Calculated properties

DFT (PBEsol) predicts that B3AlNAs2P (space group Amm2) has a bulk modulus of 146 GPa.

DFT-LDA predicts that tetragonal ScRbF2Cl2 (space group P4/mmm, #123) has a bulk modulus of 53 GPa.